| compound | symmetry | system | functional | remark | result |
|---|---|---|---|---|---|
| C7H5Br2NO2 | P-1 | -3% uniaxial strain along [001], other dimensions held | r²SCAN+D3(BJ) | - | calculated smallest direct gap 2.943 eV |
| Hg3S2Se | R3m | - | r²SCAN+SOC | - | formation energy -0.26 eV/atom |
| rhombohedral Mg₃ZnSe₂Te₂ | R3m | - | PET-OMat-S (machine-learned potential) | without LO-TO splitting | highest zone-center phonon 302 cm-1 |
| tetragonal Mg₄LaGa₃ | P4/mmm | - | HSE06 | - | density of states within about 0.2 eV of the Fermi level 0.312 states/eV per atom; shear modulus (Hill average) 36.89 GPa; Young's modulus (Hill average) 89.61 GPa; elastic constant C11 97.22 GPa; elastic constant C12 30.35 GPa; elastic constant C13 28.51 GPa |